{"formula": "YScInN3", "sg": "Imm2", "xc": "DFT-r2SCAN", "volume [A^3/atom]": 13.0}
{"formula": "TiCrAlC", "sg": "P-6m2", "case": "P3m1-ordered, unlike-pair fraction 0%", "xc": "DFT-r2SCAN", "remark": "doubtful: it includes the strain energy of another functional's geometry", "energy difference ΔE with respect to the P63mc ordered configuration [meV atom⁻¹]": 21.13}
{"formula": "YGaN2", "sg": "P3m1", "xc": "PET-MAD-S 1.6 (machine-learned potential)", "formation energy per atom [eV/atom]": -1.03}
{"formula": "In2GaN3", "sg": "Cc", "xc": "HSE06@PBE", "computed E_g (direct) [eV]": 0.996}
{"formula": "ordered In0.5Ga0.5As", "sg": "Cm", "case": "uniaxially strained by +0.8% along [010]", "xc": "DFT-PBEsol", "E_strain [meV atom⁻¹]": 0.362, "uniaxial stress (tension positive) [GPa]": 0.599}
{"formula": "ordered In0.75Ga0.25Sb0.25As0.75", "sg": "Pmm2", "case": "under biaxial strain of +2% in the (001) plane", "xc": "DFT-r2SCAN", "volume [A^3/atom]": 29.2}
{"formula": "ordered Ba0.5Sr0.5ZrO3", "sg": "Fm-3m", "xc": "DFT (LDA)", "volume [A^3/atom]": 14.1}
{"formula": "Ga2B4N5As", "sg": "P3m1", "case": "P = 0.5 GPa", "xc": "PBE+D3(BJ)", "density of states N(E) averaged over approximately E_F ± 0.4 eV [states/eV per atom]": 0.186}
{"formula": "zinc-blende GaN", "sg": "F-43m", "case": "+1.5% uniaxial strain along [111]", "xc": "DFT (LDA)", "ε_∞ (isotropic average)": 6.249, "experiment": "unstrained GaN (zinc blende, F-43m): electronic permittivity 5.35 (single crystal, 300 K)"}
{"formula": "Mn2NiAg", "sg": "P4/mmm", "xc": "vdW-DF2", "density of states N(E) averaged over approximately E_F ± 0.2 eV [states/eV per atom]": 0.662, "Fermi-surface average of v_F [10⁵ m/s]": 3.539, "near-E_F spin polarization [%]": -59.52, "largest local magnetic moment (spin contribution) [μ_B]": 3.692}
{"formula": "Au5Hg", "sg": "P3m1", "xc": "PET-OMAD-S (machine-learned potential)", "C44 [GPa]": 17.04, "ν_H": 0.446, "aggregate compressional wave velocity V_P [km/s]": 2.950, "shear sound speed (polycrystalline) [km/s]": 0.921, "Debye temperature from elastic constants [K]": 120.2}
{"formula": "ordered LuTa0.5Nb0.5O4", "sg": "C2", "xc": "DFT-r2SCAN", "remark": "doubtful: it includes the strain energy of another functional's geometry", "formation energy per atom [eV/atom]": -3.53}
{"formula": "GeSi4C7", "sg": "P-6", "xc": "GFN1-xTB (tight binding)", "remark": "doubtful: it relaxed to a cell whose proportions differ from the given one's by over 8%; without LO-TO splitting", "top zone-centre optical mode [cm^-1]": 1116}
{"formula": "ordered Ge0.25Si0.75O2", "sg": "C2", "case": "uniaxially strained by -2.4% along [100], zero transverse strain", "xc": "rigid-ion Morse (force field)", "E_strain [meV atom⁻¹]": 1.176, "uniaxial stress (tension positive) [GPa]": -1.074}
{"formula": "ordered Ge0.25Si0.75", "sg": "P3m1", "case": "under biaxial strain of -2.4% in the (0001) plane", "xc": "GFN1-xTB (tight binding)", "volume [A^3/atom]": 21.8}
{"formula": "ordered Mg0.4Zn0.6S0.8Se0.2", "sg": "R3m", "xc": "DFT-HSE06", "computed band gap [eV]": 2.92}